Simulation summary

With HSE06, we obtain for Ta substituting for Sc (Ta$_{Sc}$) (site 2 of 2) in orthorhombic In$_{3}$MgSc$_{4}$ (Pmma) (substituted fraction x = 1/16) a substitution energy of 1.84 eV.
With PBEsol, we obtain for Cd substituting for Sb (Cd$_{Sb}$) (9-fold site) in tetragonal Sb$_{3}$SiTi$_{2}$ (P$\bar{4}$m2) (substituted fraction x = 1/12) a substitution energy of 1.25 eV.
Calculations on In substituting for Ca in CaSc2O4 (Cmcm) (1 in 6) with MACE-MPA-0 (machine-learned potential) yield a substitution energy of 4.32 eV.
Calculations on Ta substituting for Ca (Ta$_{Ca}$) in hexagonal CaCo$_{5}$ (P6/mmm) (substituted fraction x = 1/6) with PBEsol yield a substitution energy of -0.38 eV.
With rVV10, we obtain for In substituting for Sn (In$_{Sn}$) in orthorhombic S$_{3}$SeSnZr (Pmn2$_{1}$) (substituted fraction x = 1/4) a substitution energy of 0.34 eV.
Calculations on Pt substituting for Ag (Pt$_{Ag}$) in orthorhombic AgBr$_{3}$Rb$_{2}$ (Pnma) (substituted fraction x = 1/8) with r²SCAN yield a substitution energy of 2.61 eV.
Calculations on P substituting for S (P$_{S}$) (site 2 of 3) in trigonal Mn$_{2}$S$_{6}$Ti (P$\bar{3}$m1) (substituted fraction x = 1/24) with rVV10 yield a substitution energy of 1.38 eV.
With PBEsol, we obtain for Au substituting for Ag (next to 7 Ag and 6 Cu) in Ag5Cu3 (Pmm2) (1 in 20) a substitution energy of -0.32 eV.